First-principles data

Q: What does ωB97X-D3(BJ) give for gaseous Co(CO)(NO)(CNMe) (name: carbonyl(methyl isocyanide)(nitrosyl)cobalt)?
A: The minimum Co–C distance between central atom and ligand is 1.818 Å, the maximum centre-to-ligand Co–C distance is 1.914 Å, the Co(center)–N(ligand) distance is 1.713 Å, the carbon–cobalt–carbon angle is 109 °, the minimum C-Co-N angle is 121 ° and the widest C–Co–N angle is 123 °.

Task: estimate the r²SCAN+rVV10 result for wurtzite ZnS with Ca on 16.7% of the cation sites (stress-free, one quasi-random Zn40Ca8S48 cell, single domain) (remark: not checked against measurements; functionals disagree widely).
Answer: d33,f piezo coefficient of a clamped thin film (c-axis direction) 10.34 pm/V

Q: What does PBE0-D3(BJ)//ωB97X-D3(BJ) give for the gas-phase ion-pair formation e⁻ + HfMeCl → HfCl⁺ + CH3⁻ + e⁻ (remark: not checked against measurements)?
A: The Eth (thermochemical, 0 K) is 10.11 eV.

Q: What does r²SCAN ΔSCF on r²SCAN+rVV10 geometries give for a Cl atom (in Cl3Si; bonded to Si, and to Hf of the surface; one of 2 alike) of reacted SiCl4 (split into Cl3Si (on Hf and O) and Cl (on Hf)) on hydroxylated monoclinic HfO2 (-111) facet with 2.3 terminal OH and 2.3 μ-OH groups per nm² (0.76 nm⁻² coverage) (remark: not checked against measurements; other products may be lower)?
A: The Cl 2p3/2 core-level shift with respect to Si-bound Cl in gaseous SiCl4 is -1.95 eV, the initial-state contribution to the Cl 2p3/2 core-level shift relative to Cl bonded to Si in gas-phase SiCl4 is -0.47 eV and the final-state component ΔE_final of the Cl 2p3/2 shift from Cl bonded to Si in SiCl4 gas is -1.48 eV.

Task: estimate the DD-r²SCAN result for the Ga_Si–Sb_Si center in zinc blende Si0.5Ge0.5 (atomically ordered alloy, global-minimum geometry for each charge state q) (remark: not checked against measurements).
Answer: minimum principal component of the elastic dipole tensor for q = 0 (positive = expansive) 8.6 eV, P2 (q = 0), elastic dipole tensor eigenvalue with P1 ≤ P2 ≤ P3 (positive for expansion) 8.8 eV and P1 in the 0 charge state (elastic dipole principal values ordered P1 ≥ P2 ≥ P3, positive for dilatation of the crystal) 8.9 eV

Task: estimate the RPBE//rev-vdW-DF2 result for the surface reaction SiH2Br2_ads → SiHBr2_ads + H_ads on single-crystal Mo(111) (remark: not checked against measurements).
Answer: reaction energy with each species adsorbed separately -2.23 eV

Q: What does r2SCAN meta-GGA give for an O vacancy holding one H (charge 0; as H on metal; the missing O was bonded to 2 In and 2 Ga; nearest metals Ga at 2.0 Å, In at 2.3 Å, Ga at 2.4 Å, In at 2.4 Å and Ga at 3.4 Å) in non-crystalline In-Ga oxide of metal composition In:Ga = 3:1 (remark: not checked against measurements; a learned potential made the glass; it may ionize in a larger cell; this form is never the stable one in HSE06)?
A: The standard deviation of the full EPR spectrum due to In, Ga and H hyperfine splittings is 409.6 mT, the second-moment width √M2 of the full In, Ga and H ESR hyperfine envelope omitting the nucleus with the largest share of M2 is 135.0 mT and the spin delocalization (participation ratio, fraction of the ~180-atom cell) is 0.040.

Q: What does r²SCAN+rVV10 give for one Co atom on free-standing graphene with a 555-777 divacancy (activated state for permeation through the membrane)?
A: The vertical distance from the sheet midplane is 0.07 Å, the Bader charge of Co is 0.68 e, the r_min(Co–C) is 1.70 Å and the deformation energy of the sheet is 5.95 eV.

Q: What does ωB97M-V//r²SCAN+rVV10 give for the reaction O-H* + Hf(NMe2)4 → O-Hf(NMe2)3* + HNMe2 (Hf(NMe2)4 = tetrakis(dimethylamido)hafnium) at a full inhibitor layer of butylphosphonic acid (bound by BuPO3H2 + OH* → PC4H10O3* + H2O; 3.4 per nm²), less one molecule per cell, on non-crystalline SiO2 with 4.1 surface OH groups per square nanometer (1.45 nm² supercell) (remark: not checked against measurements; one patch of a glass that a learned potential made; the slab has a lower form)?
A: The ΔEr for forming the adsorbed products from the non-interacting reactants is -1.57 eV.

Task: estimate the harmonic transition-state theory on RPBE//rev-vdW-DF2 result for the reaction SiN(C(CH3)(NCH3))(CH3)* → Me-amd* + Si* on Ni-terminated δ-Ni2Si(100) (axes b < a < c) (Me-amd: N,N'-dimethylacetamidinate) (remark: the surface itself rearranges).
Answer: log10 of the forward rate constant in s⁻¹ at 200 °C 2.8, log10 of the forward rate constant in s⁻¹ at 300 °C 4.4, log10 of the forward rate constant in s⁻¹ at 400 °C 5.6 and log₁₀(k_−1/s⁻¹), reverse step, per site with θ = 1 for each reacting adsorbate, T = 300 °C 8.1

Q: What does r2SCAN meta-GGA give for Mo substituting for Si at the coincidence interface of tetragonal MoSi2(110) with Ru(0001) (1 antisite per 1.24 nm², 7:19 surface-cell coincidence, twist 4.2°, Ru strain 1.6% and 1.3%) (remark: not checked against measurements; an idealized interface, with no sites tried inside the Ru)?
A: The solute binding energy at the most stable site relative to a substitutional site in bulk MoSi2, negative if bound is -2.79 eV.

Q: What does r²SCAN+rVV10 give for Si(111), each top Si atom capped by one H, after adsorption of 6.9 H nm⁻² (1.15 nm² surface cell) (remark: a rebuilt layer, which a real surface needn't reach)?
A: The pre-modification mean Bader charge, lifted surface Si bonded to 2 added H is -0.01 e and the ⟨q_Bader⟩ after modification, lifted surface Si bonded to 2 added H is 2.09 e.

Task: estimate the r²SCAN on r²SCAN+rVV10 geometries result for reacted Co(CO)3(NO) (split into C2CoNO3 (on Rh) and CO (on Rh)) on bare Rh(111) (coverage 1.01 per nm²) (remark: other products may be lower).
Answer: surface work function in the presence of the adsorbate 5.70 eV

Task: estimate the r2SCAN meta-GGA result for Sc3Ni2Si3 in Cmcm, No. 63 (r2SCAN-optimized geometry with lattice parameters a < b < c).
Answer: areal ballistic conductance for transport normal to the (111) plane 0.297 ×10¹⁵ S/m²

Task: estimate the r²SCAN+rVV10 result for the reaction O-H* + MoCl5 → O-MoCl4* + HCl at a full inhibitor layer of butylphosphonic acid (bound by BuPO3H2 + OH* → PC4H10O3* + H2O; 5.6 per nm²), less one molecule per cell, on native copper oxide modeled as Cu2O(100) with 5.6 bridging OH nm⁻² (1.43 nm² supercell) (remark: not checked against measurements; a higher saddle may lie on the way; a surface atom is drawn up, over an unknown barrier; an unconfirmed saddle; the reference layer relaxed to a lower form).
Answer: transition-state energy relative to the separated reactants -0.06 eV and shift of the transition-state energy by the inhibitor, inhibited less uninhibited surface, each at its best site 2.18 eV

Q: What does binary-encounter-Bethe (BEB) theory on Hartree-Fock orbitals with an ωB97M-V threshold give for gaseous MoF3Cl2 (name: dichlorotrifluoromolybdenum) (remark: not checked against measurements; its ionization threshold is unsure; Hartree-Fock's electronic state may differ from DFT's)?
A: The rate coefficient for ionization by electron impact (Maxwell–Boltzmann distribution, k_BT_e = 2 eV) is 1.5e-16 m³/s, the rate coefficient for ionization by electron impact (Maxwell–Boltzmann distribution, k_BT_e = 3 eV) is 1.4e-15 m³/s, the rate coefficient for ionization by electron impact (Maxwell–Boltzmann distribution, k_BT_e = 5 eV) is 1.1e-14 m³/s and the rate coefficient for ionization by electron impact (Maxwell–Boltzmann distribution, k_BT_e = 10 eV) is 6.5e-14 m³/s.